First-principles data

r²SCAN+rVV10 run on clean (0001) surface of ruthenium, reaction Ru(chd)(CO)3 → C9H7O3Ru* + H* (by C-H scission; Ru(chd)(CO)3 = tricarbonyl(1,3-cyclohexadiene)ruthenium), supercell area of 1.01 nm² finished: atoms-in-molecules (AIM) charge of the reacting C atom at the transition state = -0.24 e, atoms-in-molecules (AIM) charge of the reacting H atom at the transition state = 0.01 e
r²SCAN+rVV10 run on clean (110) surface of tungsten, reaction C5H14NSi* + H2O → SiMe3(NMe2) + OH* at a full inhibitor layer of (dimethylamino)trimethylsilane (bound by SiMe3(NMe2) → SiC5H14N* + ½ H2; 2.0 per nm²), supercell area of 1.48 nm² finished: atoms-in-molecules (AIM) charge of the reacting C atom at the transition state = -1.25 e, atoms-in-molecules (AIM) charge of the reacting N atom at the transition state = -1.43 e, atoms-in-molecules (AIM) charge of the reacting O atom at the transition state = -1.21 e, atoms-in-molecules (AIM) charge of the reacting H atom at the transition state = 0.48 e